{"formula": "ordered W0.5Mo0.5Al5", "sg": "P312, #149", "case": "at 16 GPa", "xc": "PBE", "D(E) averaged from about 0.4 eV below to about 0.4 eV above E_F [states/eV per atom]": 0.173}